Simulation summary

N12 run on tetragonal strontium tin oxide in #140, ε_biax = -3% in the (001) plane (remark: doubtful) finished: hole eff. mass (directional harmonic avg.) = 1.737 m0
DFT (r2SCAN) run on Pd2AuCuSn4 in #149 finished: electronic density of states near the Fermi level (within about 0.4 eV) = 0.352 states/eV per atom, energy difference ΔE with respect to the P-3m1 ordered configuration = 11.54 meV per atom
hybrid DFT (HSE06) run on La12Zn3Al in #123 finished: electronic density of states near the Fermi level (within about 0.4 eV) = 1.022 states/eV per atom
HSE12s run on HfTiTe4 in #10 finished: calculated energy band gap = 0.00 eV
DFT (r2SCAN) run on Ag3GeS4 in #31, under uniaxial strain of -1% in the [001] direction finished: largest Ge–ligand distance in the first coordination shell = 2.236 Å, strain averaged over the two transverse directions = 0.384 %
TASK run on RbCaClBr2 in #63 finished: calculated minimum direct band gap = 6.818 eV
DFT (LDA) run on Sr4WSnO8 in P4/mmm, +3% uniaxial strain along [100] finished: calculated energy band gap = 0.00 eV
DFT (PBEsol) run on MoCuCo in P21/m finished: theoretical density = 9.957 g/cm^3, mean nearest-neighbour distance = 2.448 Å, a = 4.405 Å, unit-cell edge length b = 4.197 Å, unit-cell parameter c = 4.443 Å, lattice angle β of the conventional cell = 117.5 degrees